Computed values

Q: What does rev-vdW-DF2 give for the band of the antisymmetric N-C stretch of CH3 bonded to N (3 modes per cell) at the reacting site after the step B-O-H* + Hf(NMe2)4 → B-O-Hf(NMe2)3* + HNMe2 (earlier: BCl3 binds at O-H and loses Cl as HCl, then H2O replaces the grafted group's Cl with OH, releasing HCl (twice)) on Q³ α-cristobalite SiO₂(101) surface (4.9 SiOH nm⁻²) (computational cell 1.6 nm² in area) (remark: such values missed their lab check in r2SCAN+rVV10; the product may have lower forms)?
A: The intensity-weighted mean harmonic frequency is 1138 1/cm.

Q: What does r2SCAN+rVV10 give for the band of the antisymmetric N-C stretch of CH3 bonded to N (mixed with the rock of CH3 bonded to N; one mode per cell) at the reacting site after the step SiMe3(NMe2) → SiMe3* + NMe2* on bare (0001) surface of hexagonal La₂O₃ (computational cell 1.2 nm² in area) (remark: such values missed their lab check in r2SCAN+rVV10; the product may have lower forms)?
A: The harmonic vibrational frequency is 1157 1/cm.

Q: What does PBEsol give for the band of the symmetric C-H stretch of CH3 bonded to Al (one mode per cell) at the reacting site before the step Cl* + AlMe2* → AlMe2Cl (earlier: AlMe2Cl monomer dissociates at its bond to Cl) on bare Rh(111) surface (computational cell 1.0 nm² in area) (remark: such values missed their lab check in r2SCAN+rVV10)?
A: The harmonic vibrational frequency is 2946 1/cm.

Task: estimate the PBEsol at r2SCAN's lattice result for the Be-Mn pair (Beᵢ–Mn_Ga) in wurtzite GaN (charge +2, Cs symmetry, local vibrational mode: the highest of 7).
Answer: harmonic frequency 850 1/cm

Q: What does rev-vdW-DF2 give for the band of the N-H stretch of NH bonded to two Si (one mode per cell) at the reacting site after the step N-H* + HfI4 → N-HfI3* + HI on (0001) face of beta-Si₃N₄ carrying 6.0 NH₂ sites and 6.0 NH sites per nm² (computational cell 1.5 nm² in area) (remark: such values missed their lab check in r2SCAN+rVV10; the product may have lower forms)?
A: The harmonic vibrational frequency is 3411 1/cm.

Q: What does r2SCAN+rVV10 give for the band of the bend of OH bonded to two Hf (the 3rd highest in wavenumber of 7 such; one mode per cell) at the reacting site after the step O-HfCl3* + H2O → O-HfCl2(OH)* + HCl (earlier: HfCl4 binds at O-H and loses Cl as HCl) on a-HfO₂ (6.7 OH/nm²) (computational cell 1.2 nm² in area) (remark: such values missed their lab check in r2SCAN+rVV10; one small patch, and a learned potential made the glass; the product may have lower forms)?
A: The harmonic vibrational frequency is 876 1/cm and the ν̃_harm with H replaced by ²H is 658 1/cm.

Task: estimate the rev-vdW-DF2 result for the band of the S-H stretch of weakly hydrogen-bonded SH bonded to three Zn (one mode per cell) at the reacting site after the step S-H* + HfCl4 → S-HfCl3* + HCl on zinc-blende ZnS(110) slab bearing two intact H₂S, one SH and one H for every three surface Zn atoms (computational cell 1.2 nm² in area) (remark: the product may have lower forms).
Answer: harmonic vibrational frequency 2269 1/cm

Task: estimate the PBEsol result for the band of the antisymmetric N-C stretch of CH3 bonded to N (mixed with the rock of CH3 bonded to N; one mode per cell) at the reacting site before the step NMe2* → MeN=CH2* + H* (earlier: NMe2 is adsorbed alone) on bare Ru(0001) surface (computational cell 1.0 nm² in area) (remark: such values missed their lab check in r2SCAN+rVV10).
Answer: harmonic vibrational frequency 1127 1/cm

Task: estimate the r2SCAN+rVV10 result for the band of the antisymmetric Ge-Si stretch of SiH bonded to two Ge and Si (mixed with the motion of the slab's own bonds; one mode per cell) at the reacting site after the step SiH2* → SiH* + H* (bridging neighbouring atoms of two dimers in one row (Ge and Ge)) on otherwise bare Si(001)-2×1 (computational cell 2.4 nm² in area) (remark: the product may have lower forms).
Answer: harmonic vibrational frequency 350 1/cm and ν̃_harm with H replaced by ²H 339 1/cm

Q: What does r2SCAN+rVV10 give for the band of the symmetric Co-C stretch of CH bonded to two C and Co (one mode per cell) at the reacting site after the step CoCp(CO)2 → Co(C5H5)(CO)* + CO* on bare Ir(111) surface (computational cell 1.0 nm² in area) (remark: such values missed their lab check in r2SCAN+rVV10; the product may have lower forms)?
A: The harmonic vibrational frequency is 431 1/cm and the ν̃_harm with H replaced by ²H is 423 1/cm.

Task: estimate the rev-vdW-DF2 result for the band of the bend of OH bonded to two Al (mixed with the Al-O stretch of O bonded to two Al and Zn; the 3rd highest in wavenumber of 4 such; 4 modes per cell) at the reacting site after the step O-SiMe3* + ZnEt2 → O-ZnEt* + SiMe3Et (earlier: SiMe3(NMe2) binds at O-H and loses NMe2 as HNMe2) on (0001)-oriented α-Al₂O₃ with a hydroxylated surface (15.3 bridging OH sites/nm²) (computational cell 1.4 nm² in area) (remark: such values missed their lab check in r2SCAN+rVV10; the product may have lower forms; less sure, as it couples to atoms that were held).
Answer: intensity-weighted mean harmonic frequency 788 1/cm

Q: What does rev-vdW-DF2 give for the band of the antisymmetric Mo-O stretch of O bonded to three Mo and Si (the higher in wavenumber of 2 such; one mode per cell) at the reacting site after the step SiMe3(NMe2) → SiMe3* + NMe2* on Mo(110), with half a layer of O in threefold hollows (2×1) (1.1 nm² cell) (remark: such values missed their lab check in r2SCAN+rVV10; the product may have lower forms)?
A: The harmonic vibrational frequency is 438 1/cm.

Q: What does rev-vdW-DF2 give for the band of the bend of OH bonded to Ga and In (the highest in wavenumber of 4 such; one mode per cell) at the reacting site before the step O-H* + MoO2Cl2 → O-MoO2Cl* + HCl on amorphous InGaZnO4 with 6.9 OH per nm² (1.2 nm² cell) (remark: such values missed their lab check in r2SCAN+rVV10; one small patch, and a learned potential made the glass)?
A: The harmonic vibrational frequency is 1042 1/cm.

Q: What does PBEsol at r2SCAN's lattice give for the H-P pair (Hᵢ–P_In) in zinc blende InP in F4̄3m (charge +1, C3v symmetry, local vibrational mode: the highest of 9 found about its light atoms, mainly a stretch of P-H) (remark: further local modes may be missing)?
A: The harmonic vibrational frequency (64-site supercell, single k-point) is 2175 1/cm.

Task: estimate the rev-vdW-DF2 result for the band of the rock of CH3 bonded to N (mixed with the antisymmetric deformation of CH3 bonded to N; the highest in wavenumber of 3 such; 3 modes per cell) at the reacting site after the step Si-H* + Hf(NMe2)4 → Si-Hf(NMe2)3* + HNMe2 on 4H-SiC(0001):H (1 H per top Si) (computational cell 1.0 nm² in area) (remark: the product may have lower forms).
Answer: intensity-weighted mean harmonic frequency 1234 1/cm

Task: estimate the PBEsol result for the band of the antisymmetric N-C stretch of CH3 bonded to N (mixed with the rock of CH3 bonded to N; one mode per cell) at the reacting site after the step SiMe3(NMe2) → SiMe3* + NMe2* on bare Cu(100) surface (computational cell 1.0 nm² in area) (remark: such values missed their lab check in r2SCAN+rVV10; the product may have lower forms).
Answer: harmonic vibrational frequency 1132 1/cm

Q: What does PBEsol at r2SCAN's lattice give for the S-N pair (S_As–N_As) in zinc blende GaAs in F4̄3m (charge +1, Cs symmetry, local vibrational mode: the 2nd highest of 3) (remark: the cell may be too small)?
A: The harmonic vibrational frequency (64-site supercell, single k-point) is 443 1/cm.

Q: What does RPBE at r2SCAN's lattice give for F on O's site next to Si on Y's site in cubic Y2O3 in Ia-3 (charge -1, C1 symmetry, local vibrational mode: the 2nd highest of 2, mainly a stretch of O-Si) (remark: its lab check passed, but had no case like this)?
A: The harmonic frequency is 693 1/cm.